First-principles data

ZnPdRh2Sc4 in #166, Ti_Sc defect (next to 1 Pd, 4 Rh and 3 Zn), 1 in every 16 substituted by PBEsol => density of states within about 0.4 eV of the Fermi level 0.647 states/eV per atom
Ta5Nb4Pt in P4/mmm by PET-OMat-S (machine-learned potential) (remark: without LO-TO splitting) => highest zone-center phonon 208 cm-1
BiCu2LaO2Se2 in #99, Sb_Se defect (site 2 of 2), 1 in every 8 substituted by r²SCAN+D4 (remark: doubtful) => net spin moment of the cell 0.333 μB, largest spin moment on one atom 0.041 μB
Ba2Pd3In in R-3m, neutral Pd vacancy, 24-atom cell, from the pure elements by SevenNet-0 (machine-learned potential) => formation energy 1.1 eV
Sc3Cu7Zn2 in C2/m by HSE06 => density of states within about 0.4 eV of the Fermi level 0.494 states/eV per atom
Pd2Rh2Ni in Cm by r2SCAN => density of states within about 0.4 eV of the Fermi level 1.159 states/eV per atom, spin polarisation near the Fermi level -27.77 %, largest spin moment on one atom 1.141 μB, energy of mixing from Rh4Ni and Pd4Ni in the I4/m structure 50.01 meV/atom
Sn12Ag2SrBa in #139 by PBEsol => density of states within about 0.4 eV of the Fermi level 0.426 states/eV per atom, energy of mixing from BaAgSn6 and SrAgSn6 in the P4/mmm structure 0.306 meV/atom
MgCd3Te4 in I-42m, neutral Cd vacancy (site 1 of 2), 40-atom cell, from the pure elements by r²SCAN+D4 (remark: doubtful) => formation energy 3.2 eV
Cd4Rh7PdBa4 in #8 by PET-OMat-S (machine-learned potential) => shear modulus (Hill average) 12.91 GPa, Young's modulus (Hill average) 34.76 GPa, highest zone-centre vibration of the computed cell 212.8 cm⁻¹, energy of mixing from BaPd2Cd and BaRh2Cd in the Pmmn structure 8.247 meV/atom, Poisson's ratio (Hill average) 0.347, longitudinal speed of sound in a polycrystal 2.780 km/s
Ag3Pt (100) in #139, 4.0 Å thick film by HSE06 => density of states within about 0.2 eV of the Fermi level 0.347 states/eV per atom
Nb2Ta5, (101) slab, parent-cubic {710} orientation, thickness of about 10 Å, with replacement of the outermost tantalum by tungsten by PBEsol => density of states within about 0.2 eV of the Fermi level 1.061 states/eV per atom
Sc2Sr2BaO6 in #139 by HSE06 => volume 16 Å³/atom
Ga4InN4Sb in #44 by SCAN+rVV10 => density of states within about 0.4 eV of the Fermi level 0.094 states/eV per atom
RuSc5 in #2 by r2SCAN => density of states within about 0.4 eV of the Fermi level 1.094 states/eV per atom, shear modulus (Hill average) 36.38 GPa, Young's modulus (Hill average) 92.32 GPa, Poisson's ratio (Hill average) 0.269, longitudinal speed of sound in a polycrystal 5.318 km/s, transverse speed of sound in a polycrystal 2.990 km/s
WTaSi, (010) slab, film thickness ca. 9 Å, Miller indices {100} in the underlying tetragonal lattice, Mo substitution at the outermost Ta positions by LDA => density of states within about 0.2 eV of the Fermi level 0.818 states/eV per atom
Hf4Cu4Sn2Si2As3P in Fmm2 by PBEsol => energy of mixing from Hf2Cu2SnSiAs2 and Hf2Cu2SnSiP2 in the P-4m2 structure 2.711 meV/atom